Computed values

- RuIr2Co intermetallic (space group #139), (100) surface, 5.6-Å-thick slab: N12 (remark: doubtful) E_vac − EF 4.82 eV
- Mg3Y3RhPd2 intermetallic (space group #189), (10-10) surface, 6.3-Å-thick slab: r²SCAN+D3(BJ)-ATM E_vac − EF 3.20 eV
- Pd4AgSn intermetallic, (100)-oriented slab, ~8 Å thick, indexed on the ordered crystal's axes, outermost Pd replaced by Ni: r2SCAN (remark: doubtful) E_vac − EF 4.13 eV
- MgSc2Zn (space group P4mm), (110) surface, 11.1 Å film: AM05 E_vac − EF 2.69 eV